| Compound | Symmetry | Theory | Theoretical band gap [eV] |
|---|---|---|---|
| FrRbTiCl6 | F-43m | PBEsol | 2.23 |